With r²SCAN+rVV10 with HSE06 band edges, we obtain for Br_Se in triclinic DyPSe3S in #2 (2i position, fractional coordinates 0.43, 0.26, 0.38) a zero-phonon energy for hole capture at a centre of charge 0 of 1.17 eV, a structural relaxation energy after a defect of charge 0 captures a hole of 0.66 eV, an average phonon energy for hole capture in charge state 0 of 16 meV, a lower-bound Huang-Rhys factor for capture of a hole by the defect with charge 0 of 40.6, a crossing-point barrier for nonradiative multiphonon hole capture by the center in charge state 0 of 0.10 eV and a PL band maximum ħω_max for radiative capture of a VBM hole in charge state 0 of 0.51 eV.